Calculated properties

Compound  Symmetry  Functional  Result
cubic Sr₆Ag₁₆N  No. 229  r2SCAN meta-GGA  electric field gradient V_zz at Sr -6.93 ×10²¹ V/m²; η_Q(Sr) 0.00; abs(C_Q) for Sr 51.1 MHz; Sr NQR frequency ν_NQR (highest line) 8.52 MHz; electric field gradient V_zz at N 0.00 ×10²¹ V/m²
monoclinic Sr₄Cu₂Al₃  No. 12  r2SCAN meta-GGA  formation energy per atom -0.2 eV per atom
orthorhombic CsMg₂Zn₂P₃  No. 47  r2SCAN meta-GGA  formation energy per atom -0.6 eV per atom
tetragonal Cu₃GeS₄  No. 121  r2SCAN meta-GGA  sulfur 3p band centre (filled states only, Fermi level at zero) -4.01 eV
tetragonal Zr₁₀RhSb₅  No. 97  r2SCAN meta-GGA  interband contribution to ε_2 at 3 eV 11; interband contribution to ε_2 at 5 eV 10
Ba6Ge2O  P21/c  r2SCAN meta-GGA  electric field gradient V_zz at Ge 2.92 ×10²¹ V/m²; η_Q(Ge) 0.69; abs(C_Q) for Ge 13.8 MHz; Ge NQR frequency ν_NQR (highest line) 2.21 MHz; electric field gradient V_zz at O 1.03 ×10²¹ V/m²; η_Q(O) 0.42
tetragonal Fe₃Pd₄Cu  No. 139  r2SCAN meta-GGA  on-site magnetic moment m_Pd 0.35 μ_B; on-site magnetic moment m_Cu 0.05 μ_B
hexagonal CaLaPd₄Al₂  No. 187  r2SCAN meta-GGA  ρλ figure of merit along the worst transport axis 17.1 ×10⁻¹⁶ Ω m²